{"formula": "In2N3O6Tl", "sg": "No. 5", "xc": "r2SCAN", "average distance from Tl to its 10 nearest neighbors [Å]": 3.038, "average distance from In to its 10 nearest neighbors [Å]": 3.031}